Relaxed structures from a DFT study of Ni on In's site at the In core of the perfect 60° dislocation in InP (F-43m)

They can include metastable forms and reference structures, such as a clean host or a free molecule. Learned potentials proposed many of the starting structures, and made any amorphous part.

The defect in the dipole's cell (In287NiP288, charge -2, net moment 1 μB), relaxed in r2SCAN:
576
Lattice="19.6787 -20.5315 -0.9592 23.5939 20.5315 0.4259 0 0 16.707" pbc="T T T"
P 25.824 -0.44 -0.322
In 28.192 0.486 -0.275
P 23.949 -3.831 -0.063
In 19.057 -2.972 -0.067
P 16.714 -3.88 0.04
In 26.365 -2.959 -0.049
P 21.719 -7.247 0.124
P 29.093 -7.173 0.135
In 24.127 -6.39 0.091
P 31.574 -3.56 0.089
P 21.505 -17.527 0.212
In 23.962 -16.651 0.205
P 24.132 -14.083 0.225
In 26.579 -13.246 0.229
P 26.642 -10.659 0.191
In 21.776 -9.808 0.201
In 29.077 -9.782 0.216
In 16.905 -6.421 0.209
In 31.518 -6.196 0.19
P 11.42 -0.628 0.24
In 16.77 -16.69 0.282
P 16.937 -14.131 0.344
In 19.33 -13.242 0.267
P 19.377 -10.683 0.263
In 14.61 -9.86 0.402
P 14.55 -7.326 0.411
In 34.178 -2.855 0.407
P 12.235 -10.735 0.541
In 12.063 -3.082 0.454
In 9.826 -6.617 0.645
P 42.136 -0.463 0.573
In 37.336 0.434 0.661
P 7.41 -7.329 0.77
P 9.804 -4.127 0.803
P 34.831 -0.367 0.766
P 37.966 2.947 0.789
In 5.353 -2.929 0.933
In 35.827 7.271 0.902
In 33.402 3.987 0.971
P 33.418 6.516 1.014
P 6.03 -0.44 1.141
In 1.307 0.47 1.101
P 31.125 2.927 1.131
In 31.014 10.682 1.113
In 8.564 0.388 1.165
P 9.207 2.904 1.194
In 28.657 7.363 1.188
P 28.612 9.889 1.214
In 11.792 3.615 1.278
P 11.77 6.262 1.255
P 26.308 6.423 1.311
In 14.187 7.219 1.319
P 14.206 9.833 1.255
P 21.484 9.816 1.344
In 16.645 10.678 1.322
In 23.884 10.696 1.312
P 16.727 13.257 1.321
P 23.948 13.255 1.348
In 26.342 14.156 1.303
P 16.858 2.959 1.444
In 26.468 3.87 1.382
P 19.115 6.392 1.383
In 21.522 7.252 1.374
In 19.172 14.099 1.364
P 19.401 16.658 1.427
P 26.54 16.707 1.396
In 21.854 17.549 1.437
P 14.924 -0.552 1.47
P 24.111 2.966 1.475
In 19.269 3.826 1.475
In 17.269 0.407 1.631
P 22.166 -0.456 1.717
In 24.537 0.43 1.706
P 29.654 -0.221 1.763
P 20.29 -3.844 2.041
In 22.676 -2.98 2
P 27.731 -3.733 2.062
In 15.503 -3.003 2.11
In 30.178 -2.733 2.117
P 25.396 -7.214 2.189
In 20.49 -6.395 2.205
In 27.82 -6.315 2.203
In 20.339 -16.656 2.306
P 20.519 -14.095 2.348
In 22.935 -13.22 2.314
P 22.997 -10.653 2.29
P 30.277 -10.712 2.316
In 25.42 -9.79 2.271
P 18.111 -7.275 2.296
P 32.731 -7.149 2.3
P 17.924 -17.567 2.354
In 15.781 -13.247 2.442
In 18.182 -9.824 2.355
In 35.205 -6.374 2.444
P 15.802 -10.703 2.478
In 13.361 -6.482 2.512
P 13.224 -3.959 2.52
P 35.396 -3.808 2.483
Ni 31.206 1.154 2.461
In 11.043 -9.919 2.643
In 37.902 -2.988 2.56
P 11.015 -7.406 2.714
P 38.571 -0.486 2.668
In 41.004 0.433 2.662
In 6.284 -6.44 2.877
In 8.774 -3.174 2.92
In 33.698 0.654 2.909
In 36.888 3.889 2.894
P 6.372 -3.903 3.003
P 34.511 3.114 3.046
P 36.994 6.427 2.974
In 29.964 4 3.146
In 32.238 7.356 3.109
P 2.435 -0.419 3.191
In 4.905 0.469 3.226
P 29.855 6.532 3.238
P 32.214 9.877 3.181
P 9.521 -0.729 3.286
P 5.47 3 3.251
In 7.982 3.804 3.278
P 8.101 6.39 3.281
In 10.566 7.2 3.33
In 27.446 10.727 3.32
In 13.004 10.764 3.328
In 13.558 0.262 3.434
P 13.136 2.846 3.389
P 15.45 6.375 3.425
In 25.12 7.28 3.402
P 17.86 9.814 3.418
P 25.066 9.834 3.394
In 20.282 10.671 3.433
P 27.479 13.268 3.379
In 22.777 14.119 3.445
P 27.658 3.005 3.462
In 15.555 3.787 3.5
P 22.736 6.398 3.465
In 17.875 7.238 3.462
P 20.361 13.237 3.452
P 23.005 16.676 3.52
In 25.424 17.596 3.496
P 20.52 2.971 3.582
In 22.907 3.84 3.552
In 28.141 0.47 3.701
P 18.551 -0.451 3.763
P 25.784 -0.448 3.81
In 20.93 0.428 3.776
P 23.951 -3.831 4.111
In 19.059 -2.968 4.109
In 26.368 -2.957 4.11
P 16.717 -3.876 4.217
P 21.719 -7.247 4.299
P 29.102 -7.162 4.307
In 24.126 -6.389 4.263
P 31.615 -3.534 4.254
P 21.505 -17.528 4.389
In 23.962 -16.651 4.381
P 24.134 -14.082 4.401
In 19.333 -13.239 4.441
In 26.58 -13.243 4.404
P 19.378 -10.681 4.439
P 26.646 -10.655 4.366
In 21.777 -9.807 4.376
In 29.081 -9.774 4.388
In 16.91 -6.415 4.385
In 31.53 -6.173 4.36
P 11.419 -0.629 4.416
In 16.78 -16.684 4.451
P 16.941 -14.127 4.517
In 14.621 -9.847 4.578
P 14.554 -7.315 4.587
In 12.062 -3.083 4.63
In 34.249 -2.837 4.57
P 12.244 -10.707 4.717
In 9.825 -6.619 4.821
P 42.121 -0.455 4.758
P 35.053 -0.393 4.814
In 37.469 0.419 4.766
P 7.41 -7.333 4.946
P 9.803 -4.128 4.979
P 37.99 2.947 4.955
In 5.353 -2.929 5.111
In 33.425 4.085 5.135
In 35.846 7.304 5.074
In 31.533 0.751 5.162
P 33.432 6.595 5.191
P 6.033 -0.441 5.32
In 8.566 0.389 5.343
In 1.299 0.47 5.283
P 31.059 3.265 5.285
In 31.014 10.677 5.287
P 9.208 2.904 5.372
P 11.771 6.263 5.431
In 28.676 7.328 5.352
P 14.207 9.834 5.432
P 28.619 9.864 5.389
In 11.793 3.615 5.455
In 26.47 3.876 5.527
P 26.313 6.426 5.487
In 14.188 7.22 5.496
P 21.485 9.816 5.521
In 16.645 10.682 5.501
In 23.885 10.695 5.489
P 16.724 13.263 5.5
P 23.949 13.254 5.525
In 19.169 14.102 5.543
In 26.343 14.157 5.479
P 14.924 -0.551 5.647
P 16.858 2.96 5.621
P 19.116 6.392 5.56
In 21.523 7.252 5.55
P 19.397 16.663 5.609
P 26.541 16.708 5.573
In 21.849 17.555 5.615
P 24.118 2.966 5.651
In 19.269 3.826 5.652
P 29.362 -0.382 5.848
In 17.268 0.408 5.808
P 22.187 -0.45 5.896
In 24.566 0.433 5.878
P 20.292 -3.841 6.216
P 27.698 -3.783 6.235
In 22.678 -2.977 6.172
In 15.504 -3.002 6.287
In 30.139 -2.822 6.255
In 25.414 -9.803 6.447
P 25.382 -7.232 6.364
In 20.493 -6.393 6.381
In 27.805 -6.352 6.378
P 17.924 -17.567 6.529
In 20.339 -16.657 6.484
P 20.517 -14.097 6.524
In 22.933 -13.225 6.49
P 22.991 -10.659 6.466
P 30.276 -10.71 6.489
In 18.184 -9.823 6.532
P 18.114 -7.273 6.473
P 32.731 -7.146 6.473
In 15.784 -13.247 6.615
In 35.203 -6.37 6.627
P 15.804 -10.703 6.653
In 13.362 -6.479 6.689
P 13.224 -3.956 6.698
P 35.394 -3.801 6.677
In 37.899 -2.979 6.742
In 11.045 -9.912 6.822
P 11.016 -7.401 6.892
P 38.557 -0.477 6.871
In 40.996 0.434 6.86
In 33.773 0.612 6.854
In 36.88 3.886 7.044
In 6.285 -6.441 7.053
In 8.775 -3.174 7.097
P 36.996 6.426 7.142
P 6.372 -3.904 7.18
P 34.506 3.088 7.177
In 32.244 7.372 7.297
P 2.435 -0.421 7.369
In 4.904 0.468 7.403
P 5.47 3 7.428
In 29.921 4.023 7.391
P 29.858 6.549 7.447
P 32.214 9.89 7.364
P 9.522 -0.729 7.464
In 7.982 3.804 7.455
P 8.101 6.391 7.457
In 10.566 7.201 7.505
In 27.449 10.723 7.487
In 13.004 10.766 7.503
In 13.559 0.262 7.611
P 13.136 2.846 7.567
P 27.635 3.02 7.643
P 15.451 6.375 7.601
P 22.737 6.399 7.642
In 17.876 7.238 7.64
In 25.121 7.279 7.579
P 17.861 9.814 7.595
P 25.068 9.833 7.571
In 20.283 10.671 7.611
P 20.362 13.237 7.629
P 27.48 13.265 7.553
In 22.778 14.119 7.621
In 15.556 3.787 7.678
In 22.909 3.841 7.725
P 23.004 16.677 7.695
In 25.424 17.594 7.674
P 20.522 2.971 7.759
P 18.552 -0.451 7.938
In 20.932 0.428 7.948
In 28.16 0.519 7.888
P 25.813 -0.443 8
P 23.948 -3.832 8.287
In 19.06 -2.969 8.284
In 26.364 -2.963 8.282
In 24.126 -6.392 8.439
P 16.717 -3.876 8.393
P 31.578 -3.55 8.425
P 26.643 -10.661 8.543
P 21.718 -7.247 8.476
P 29.095 -7.177 8.484
In 31.521 -6.194 8.535
P 21.506 -17.528 8.566
In 16.776 -16.685 8.621
In 23.963 -16.652 8.559
P 24.132 -14.084 8.578
In 19.332 -13.24 8.617
In 26.579 -13.248 8.582
P 19.378 -10.681 8.616
In 21.776 -9.808 8.553
In 29.079 -9.786 8.566
In 16.909 -6.416 8.561
P 11.419 -0.626 8.595
P 16.939 -14.128 8.693
In 34.2 -2.849 8.746
In 14.619 -9.85 8.752
P 14.554 -7.318 8.763
In 12.063 -3.08 8.808
P 12.243 -10.716 8.892
P 42.13 -0.46 8.941
In 37.381 0.439 8.93
In 9.826 -6.616 8.999
P 34.895 -0.353 8.954
P 7.41 -7.327 9.126
P 37.974 2.953 9.119
P 9.805 -4.126 9.157
In 35.848 7.295 9.243
In 5.353 -2.931 9.287
In 33.451 4.047 9.277
P 33.436 6.562 9.363
P 6.028 -0.441 9.498
In 8.563 0.388 9.52
In 1.304 0.471 9.463
P 9.206 2.903 9.549
P 31.079 3.224 9.486
In 28.66 7.359 9.538
In 31.015 10.685 9.469
In 11.791 3.615 9.632
P 11.77 6.263 9.607
P 14.206 9.835 9.607
P 28.615 9.886 9.571
In 26.456 3.875 9.727
P 19.117 6.392 9.738
P 26.311 6.425 9.668
In 14.186 7.22 9.672
In 21.525 7.252 9.729
P 21.487 9.816 9.699
In 16.644 10.681 9.677
In 23.887 10.695 9.667
P 16.726 13.261 9.676
P 23.949 13.254 9.703
In 19.17 14.102 9.72
In 26.345 14.151 9.656
P 14.928 -0.55 9.824
P 16.861 2.96 9.798
P 24.109 2.962 9.831
In 19.273 3.826 9.829
P 19.399 16.662 9.785
P 26.54 16.704 9.751
In 21.851 17.551 9.792
In 17.273 0.408 9.985
In 24.555 0.429 10.049
P 22.18 -0.455 10.071
P 29.315 -0.412 10.066
P 20.29 -3.842 10.393
P 27.688 -3.791 10.414
In 22.676 -2.981 10.35
In 31.409 0.879 10.356
P 25.378 -7.235 10.541
In 15.505 -3.002 10.464
In 30.134 -2.873 10.456
P 22.99 -10.661 10.643
In 25.412 -9.808 10.624
P 18.113 -7.272 10.65
P 32.729 -7.15 10.65
In 20.492 -6.394 10.558
In 27.803 -6.364 10.555
P 17.916 -17.568 10.7
In 20.334 -16.658 10.658
P 20.514 -14.098 10.7
In 22.931 -13.227 10.666
P 30.276 -10.715 10.668
In 18.185 -9.821 10.708
In 15.792 -13.239 10.793
P 15.805 -10.697 10.83
In 35.202 -6.371 10.798
P 35.388 -3.796 10.84
In 13.363 -6.48 10.866
P 13.225 -3.957 10.874
In 37.899 -2.979 10.915
In 11.047 -9.914 10.998
P 38.518 -0.466 11.019
In 40.973 0.435 11.02
P 11.017 -7.403 11.069
In 6.285 -6.441 11.233
In 34.025 0.67 11.159
In 36.927 3.91 11.228
In 8.774 -3.174 11.275
P 37.003 6.443 11.321
P 6.372 -3.904 11.357
P 34.539 3.157 11.367
In 32.257 7.364 11.47
P 32.218 9.883 11.539
P 9.522 -0.73 11.64
P 2.428 -0.419 11.553
In 4.9 0.468 11.583
P 5.467 2.999 11.606
In 7.98 3.802 11.632
In 29.914 4.068 11.583
P 8.099 6.388 11.635
P 29.857 6.578 11.623
P 13.136 2.846 11.742
In 10.566 7.197 11.683
P 25.067 9.831 11.75
In 27.448 10.722 11.678
In 13.004 10.761 11.68
P 27.481 13.264 11.734
In 13.559 0.262 11.787
P 27.644 3.015 11.827
P 15.449 6.375 11.777
P 22.738 6.395 11.821
In 17.875 7.239 11.816
In 25.121 7.277 11.762
P 17.86 9.815 11.772
In 20.281 10.673 11.787
P 20.361 13.239 11.807
In 22.777 14.12 11.799
In 25.423 17.595 11.849
P 20.524 2.969 11.938
In 15.555 3.787 11.853
In 22.91 3.838 11.912
P 23.003 16.678 11.875
P 18.558 -0.45 12.117
In 20.94 0.427 12.132
In 28.091 0.501 12.132
P 25.766 -0.464 12.187
P 23.942 -3.839 12.466
In 19.06 -2.969 12.463
In 26.359 -2.979 12.472
In 24.122 -6.397 12.619
P 16.717 -3.876 12.571
P 31.58 -3.559 12.614
P 21.495 -17.53 12.744
In 23.956 -16.654 12.736
P 26.641 -10.663 12.72
In 21.775 -9.81 12.73
In 29.078 -9.789 12.744
P 21.715 -7.25 12.653
P 29.093 -7.18 12.663
In 16.91 -6.416 12.739
In 31.522 -6.207 12.718
In 16.788 -16.684 12.803
P 24.129 -14.086 12.755
In 19.333 -13.24 12.796
In 26.577 -13.25 12.759
P 19.376 -10.682 12.793
P 11.42 -0.629 12.769
P 16.941 -14.126 12.872
In 14.619 -9.851 12.931
P 14.554 -7.318 12.941
In 34.21 -2.885 12.931
In 12.063 -3.083 12.984
P 12.242 -10.716 13.071
P 42.09 -0.449 13.12
In 37.451 0.431 13.141
In 9.826 -6.62 13.176
P 34.993 -0.414 13.21
P 7.411 -7.335 13.302
P 9.804 -4.129 13.334
P 37.99 2.954 13.304
In 35.847 7.294 13.427
In 5.354 -2.929 13.464
In 33.435 4.051 13.487
P 33.434 6.565 13.545
In 1.278 0.47 13.64
In 31.016 10.676 13.646
P 6.034 -0.442 13.672
In 8.567 0.389 13.696
P 9.208 2.904 13.725
P 31.065 3.223 13.665
In 28.668 7.336 13.743
In 11.793 3.615 13.808
P 11.77 6.263 13.785
P 26.312 6.419 13.849
In 14.187 7.219 13.849
P 14.206 9.835 13.784
P 28.619 9.869 13.755
In 23.883 10.694 13.842
In 26.343 14.158 13.83
In 26.476 3.87 13.93
P 19.114 6.391 13.912
In 21.521 7.251 13.903
P 21.484 9.815 13.873
In 16.644 10.686 13.854
P 16.721 13.269 13.854
P 23.95 13.253 13.877
In 19.167 14.107 13.897
P 26.541 16.708 13.925
P 14.924 -0.553 13.999
P 16.857 2.958 13.973
P 24.121 2.963 14.013
In 19.268 3.825 14.005
P 19.391 16.671 13.965
In 21.846 17.557 13.97
In 17.268 0.406 14.159
P 22.191 -0.45 14.259
P 29.304 -0.409 14.27
In 24.571 0.432 14.265
In 22.677 -2.978 14.532
In 31.409 0.868 14.536
P 20.291 -3.841 14.571
P 27.688 -3.79 14.597
In 15.503 -3.004 14.641
In 30.134 -2.866 14.645
P 25.377 -7.235 14.72
In 20.492 -6.393 14.737
In 27.801 -6.362 14.735
In 20.33 -16.66 14.84
In 22.93 -13.228 14.844
P 22.989 -10.661 14.82
P 30.275 -10.713 14.847
In 25.411 -9.807 14.802
P 18.113 -7.272 14.828
P 32.729 -7.152 14.833
P 17.911 -17.57 14.889
P 20.513 -14.099 14.879
In 18.185 -9.821 14.887
In 15.79 -13.241 14.973
P 15.804 -10.699 15.008
In 13.361 -6.483 15.044
In 35.2 -6.371 14.983
P 35.383 -3.797 15.04
P 13.223 -3.96 15.051
In 37.892 -2.979 15.1
In 11.045 -9.919 15.178
P 11.015 -7.408 15.247
In 40.956 0.434 15.226
P 38.492 -0.463 15.264
In 34.005 0.666 15.343
In 6.285 -6.44 15.407
In 36.928 3.908 15.411
P 6.373 -3.903 15.533
In 8.775 -3.174 15.45
P 34.547 3.146 15.548
P 37.002 6.44 15.502
P 2.434 -0.421 15.715
In 32.251 7.356 15.658
P 32.216 9.875 15.718
P 9.522 -0.73 15.817
In 4.904 0.468 15.753
P 5.468 3 15.781
In 7.981 3.803 15.808
P 8.099 6.389 15.812
P 29.868 6.527 15.816
In 27.442 10.733 15.846
P 13.136 2.845 15.92
In 29.963 4 15.856
In 10.565 7.199 15.861
In 25.116 7.279 15.938
P 17.86 9.814 15.946
P 25.065 9.833 15.924
In 13.004 10.76 15.858
P 27.478 13.272 15.907
In 13.559 0.261 15.964
P 27.661 2.991 16.016
In 15.554 3.787 16.03
P 15.45 6.375 15.954
P 22.733 6.398 15.995
In 17.875 7.238 15.991
In 20.282 10.671 15.962
P 20.362 13.236 15.979
In 22.778 14.119 15.972
P 23.006 16.676 16.046
In 25.425 17.594 16.025
P 20.519 2.97 16.111
In 22.905 3.84 16.085
P 18.546 -0.454 16.29
In 20.923 0.426 16.303
